Calculated properties

When SrPbCu4O4 (P21/c) is calculated with r2SCANh, the calculated bandgap energy is 2.19 eV. When CaRe2N4 (Pnnm) is calculated with DFT (r2SCAN), the atomic volume is 11.9 Å³ per atom.